{"formula": "tetragonal SrPbZnWO6", "sg": "I-4", "xc": "GGA-PBEsol", "enthalpy of formation [eV/atom]": -2.10}
{"formula": "ScZrGeTe", "sg": "R3m", "xc": "r²SCAN", "enthalpy of formation [eV/atom]": -1.04}